Hf3ZrSSe7 in Cm, sheet, thickness 1 layer by PBE+D3(BJ) => E_f -1.28 eV atom⁻¹
Ge3SiO8 in C2/m by r²SCAN+D3(BJ) => E_f -2.12 eV atom⁻¹
HfZrSe4 in C2/m by LDA (remark: doubtful: it includes the strain energy of another functional's geometry) => E_f -1.33 eV atom⁻¹
L10 FeNi in P4/mmm by AM05 (remark: doubtful: it includes the strain energy of another functional's geometry) => E_f -0.06 eV atom⁻¹
Cd3ZnS2Se2 in Cm by PBEsol => E_f -0.62 eV atom⁻¹
antimony selenide in Pnma by SevenNet-l3i5+D3(BJ) (machine-learned potential) => E_f -0.28 eV atom⁻¹ [experiment: formation enthalpy -127 kJ/mol (orthorhombic)]
L12 AlCu3 in Pm-3m by PET-OMat-S (machine-learned potential) => E_f -0.18 eV atom⁻¹ [experiment: AlCu3 (phase not stated): formation enthalpy -16.8 kcal/mol (298 K)]
ZnSiCS in R3m, sheet, thickness 1 layer by PBE+D3(BJ) => E_f 0.34 eV atom⁻¹